formula, symmetry, system, functional, result
NaSbBr2F4, P42/m, 121Sb Mössbauer spectrum, r2SCAN meta-GGA, isomer shift against InSb (Sb) 7.07 mm/s; quadrupole coupling (Sb) 4.23 mm/s; field gradient Vzz (Sb) -9.65 ×10²¹ V/m²; field gradient's asymmetry (Sb) 0.03
monoclinic Y4PtSe2S, P2/m, -, r2SCAN meta-GGA, unscreened plasma energy of free electrons 2.77 eV; least unscreened plasma energy over polarisations 2.52 eV; lowest plasmon 12.47 eV; sunlight absorbed by an opaque piece 57 %; daylight through a 10 nm film 57 %; width of hyperbolic range 0.00 eV